First-principles data

According to HSE06, ordered InP₀.₆As₀.₄ (100) in C2, #5 (9.4 Å thin film) (remark: doubtful: it includes the strain energy of another functional's geometry) has a specific surface energy of 0.9 J/m^2.
According to vdW-DF2, ordered In₀.₅Al₀.₅P₀.₅Sb₀.₅ (112̄0) in P3m1, #156 (4.2 Å thin film) (remark: doubtful: it includes the strain energy of another functional's geometry) has a specific surface energy of 0.4 J/m^2.
At the PBEsol level, the (11-20) surface of CaMn2Sb2 in P-3m1 (8.3 Å film) (remark: not the ground state) shows a specific surface energy of 0.7 J/m^2.
According to HSE06, Mg₂RhNiSb₂ (010) in Ibam, #72 (18.6 Å thin film) (remark: doubtful: it includes the strain energy of another functional's geometry) has a specific surface energy of 0.7 J/m^2.
According to MACE-MPA-0 (machine-learned potential), Rh₂NiGe (110) in Fm3̄m, #225 (6.2 Å thin film) has a specific surface energy of 1.5 J/m^2.
At the PBEsol level, the (110) surface of Y5Cu4Al in P4/mmm (7.3 Å film) shows a specific surface energy of 1.3 J/m^2.
At the PET-MAD-S 1.6 (machine-learned potential) level, ordered PbS₀.₂Te₀.₈ (110) in C2/m, #12 (8.5 Å thin film) shows a specific surface energy of 0.3 J/m^2.
According to rSCAN, fluorite-type UN₂ (111) (18.1 Å thin film) (remark: doubtful: it includes the strain energy of another functional's geometry) has a specific surface energy of 1.1 J/m^2.
At the r2SCAN level, YMoN₃ (100) in Ama2, #40 (7.4 Å thin film) shows a specific surface energy of 1.3 J/m^2.
At the PET-OMat-S (machine-learned potential) level, the (010) surface of In2B2PAs3 in Cm (3.7 Å film) shows a specific surface energy of 0.2 J/m^2.
At the PBEsol level, the (110) facet of namansilite (NaMnSi₂O₆) (12.6 Å thin film) shows a specific surface energy of 0.7 J/m^2.
At the HSEsol level, the (0001) surface of MoRu2 in P63/mmc (6.5 Å film) (remark: doubtful: it includes the strain energy of another functional's geometry) shows a specific surface energy of 2.4 J/m^2.
At the r2SCAN level, the (100) surface of Rh2Pt in I4/mmm (6.8 Å film) shows a specific surface energy of 2.4 J/m^2.
At the HSE06 level, Sr₃Mg₂ (101) in P4/mmm, #123 (12.3 Å thin film) (remark: doubtful: it includes the strain energy of another functional's geometry) shows a specific surface energy of 0.5 J/m^2.
According to rev-vdW-DF2, BaMgZn₂Ga₂ (112̄0) in P3̄m1, #164 (6.6 Å thin film) (remark: doubtful: it includes the strain energy of another functional's geometry) has a specific surface energy of 0.8 J/m^2.
At the PBEsol level, Cu₂Ru₃O₈ (100) in C2/m, #12 (9.4 Å thin film) (remark: doubtful) shows a specific surface energy of 0.3 J/m^2.